DFT results

- Cs3AgBr4 in #221: LDA (remark: doubtful: the cell and its end members may not have kept one structure) alloy formation enthalpy from the Fm-3m parent compounds AgBr and CsBr 204.5 meV/atom